First-principles data

formula; symmetry; case; method; remark; result
Nb2Ru6B (niobium ruthenium boride); Fm-3m; Ti(Nb) center, site fraction 1/8; r2SCAN meta-GGA; -; "unit-cell edge length a 7.894 Å; average distance from the dopant site to its 12 nearest neighbors 2.791 Å; volume change per atom -0.262 %"
ScAu2Al; Fm-3m; (110) surface, 11.5 Å film; HSE06 hybrid DFT; -; work function Φ 4.02 eV
ordered AlP0.5As0.25Sb0.25; I-4; neutral V(P) center (site 1 of 2), 40-atom supercell; HSE06 hybrid DFT; -; "computed largest energy gap near the Fermi level 0.605 eV; computed energy gap between occupied and unoccupied states 0.189 eV; total spin magnetic moment of the cell 1 μ_B; max. atomic spin moment ms 0.038 μ_B"
ScAl2B6 (scandium aluminum boride); P6/mmm; -; optB88-vdW; -; density of states within about 0.4 eV of the Fermi energy 0.162 states/eV per atom
intermetallic BaAgBi; P-6m2; As(Bi) center, doped with 25% arsenic; optPBE-vdW; -; density of states within about 0.4 eV of the Fermi energy 0.188 states/eV per atom
KScIn2Br6; R3; Pb substituting for In (site 2 of 2), 1 in 6; r2SCAN meta-GGA; -; "computed largest energy gap near the Fermi level 2.697 eV; computed energy gap between occupied and unoccupied states 0.000 eV"
Hf3Ge2; P4/mbm; Co substituting for Hf (4-fold site), 1 in 18; r2SCAN meta-GGA; -; ΔE_sub 1.59 eV
intermetallic Pt2Pd7; P-31m; (11-20) surface plane, slab thickness = 4.8 Å; HISS; -; computed Eg 0.00 eV
Ag2BaGeS4; I222; (001) surface plane, slab thickness = 11.9 Å; PET-OMat-S (machine-learned potential); -; γ_surf 0.24 J/m²
Cs3SnSb3; Cm; -; PET-MAD-S 1.6 (machine-learned potential); -; cell volume per atom 45.1 Å^3/atom
Cs2FeF6 (cesium iron fluoride); P-3m1; (11-20) surface plane, slab thickness = 9.1 Å; r2SCAN meta-GGA; -; ionization potential 6.32 eV
intermetallic Ti3Ga; -; film with its surfaces parallel to the (111) planes, ~9 Å thick, outermost Ga replaced by Al; optB86b-vdW+SOC; -; work function Φ 4.60 eV
HfZrTi2N4; R-3m; neutral H interstitial, 32-atom cell, from the pure elements; HSE06 hybrid DFT; doubtful: it includes the strain energy of another functional's geometry; energy of formation 1.79 eV
ordered SrMg0.8Zn0.2; P4/mmm; Hg(Zn) center, site fraction 1/4; optPBE-vdW; doubtful: it includes the strain energy of another functional's geometry; ΔE_sub -0.60 eV
Ba2EuNbO6; I4/m; Ta substituting for Nb, 1 in 4; GGA-PBEsol; -; "density of states within about 0.4 eV of the Fermi energy 0.662 states/eV per atom; spin polarization near the Fermi level 100 %; total spin magnetic moment of the cell 24 μ_B; max. atomic spin moment ms 6.005 μ_B"
Y3Cu; P4/mmm; (110) surface, 4.9 Å film; HSE06 hybrid DFT; doubtful: it includes the strain energy of another functional's geometry; γ_surf 0.89 J/m²
AuGaTe2 (gold gallium telluride); Ibam; -; rev-vdW-DF2; -; formation energy from the elements -0.19 eV per atom
CaIrPtSi2 (calcium iridium platinum silicide); P4/nmm; (100) surface plane, slab thickness = 8.2 Å; optB86b-vdW; -; density of states within about 0.2 eV of the Fermi energy 0.543 states/eV per atom
Nb3B4 (niobium boride); C2/m; Ag(Nb) center (12-fold site), site fraction 1/15; HSE06 hybrid DFT; -; density of states within about 0.4 eV of the Fermi energy 0.191 states/eV per atom
Al2GeO5; Cmcm; (001) surface plane, slab thickness = 14.2 Å; vdW-DF3-opt2; -; CBM depth below vacuum 4.72 eV
ordered HfTe1.25S0.75; Cm; -; HISS; -; computed Eg 0.24 eV
intermetallic Fe4CoPt3; I4/mmm; -; PBEsol+DMFT; -; "max. long-lived d moment (PM state) 2.591 μ_B; largest instantaneous d-shell magnetic moment 2.818 μ_B"
AlZr4C2Sb; P-6m2; (11-20) surface plane, slab thickness = 5.0 Å; SOGGA; doubtful: it includes the strain energy of another functional's geometry; γ_surf 2.16 J/m²
intermetallic Y8FeGa2; C2/m; (110) surface plane, slab thickness = 9.5 Å; MS0; doubtful: it includes the strain energy of another functional's geometry; γ_surf 1.03 J/m²